Calculated properties

At the LDA (VWN) level, NiFe2Ru(110) [P4/mmm, No. 123] (8.4 Å film) (remark: doubtful: it includes the strain energy of another functional's geometry) shows a surface energy per unit area of 2.55 J/m².
At the PBEsol level, Zn2EuPAs(11-20) [P3m1, No. 156] (4.1 Å film) shows a surface energy per unit area of 0.78 J/m².
At the LDA level, ZrInCN(110) [P4/mmm, No. 123] (4.6 Å film) (remark: doubtful: it includes the strain energy of another functional's geometry) shows a surface energy per unit area of 1.07 J/m².
At the CHGNet 0.3.0 (machine-learned potential) level, ordered Cd0.5Zn0.5O(11-20) [R3m, No. 160] (3.4 Å film) shows a surface energy per unit area of 0.46 J/m².
At the PBEsol level, MoSi2-type AlAu2(001) (8.7 Å film) shows a surface energy per unit area of 1.47 J/m².
At the PBEsol level, MoW2Ge2Si4(010) [C2/m, No. 12] (9.1 Å film) shows a surface energy per unit area of 2.29 J/m².
According to PBEsol, AlBN2(11-20) [R3m, No. 160] (7.2 Å film) (remark: doubtful: it includes the strain energy of another functional's geometry) has a surface energy per unit area of 1.30 J/m².
At the SevenNet-l3i5 (machine-learned potential) level, TaWO4(100) [P-421m, No. 113] (9.9 Å film) shows a surface energy per unit area of 1.11 J/m².
According to optB88-vdW, the (100) surface of Sc5InN6 [C2/m] (4.8 Å film) (remark: doubtful: it includes the strain energy of another functional's geometry) has a surface energy per unit area of 3.28 J/m².
At the PET-OMAD-S (machine-learned potential) level, the (100) surface of Ti2CSi [P21/m] (9.3 Å film) shows a surface energy per unit area of 1.46 J/m².
At the CHGNet 0.3.0 (machine-learned potential) level, the (010) surface of PtSi2C2Sn [Imm2] (4.8 Å film) shows a surface energy per unit area of 1.26 J/m².
According to LDA, the (110) surface of Ti2PtZn [P4mm] (9.1 Å film) (remark: doubtful: it includes the strain energy of another functional's geometry) has a surface energy per unit area of 1.83 J/m².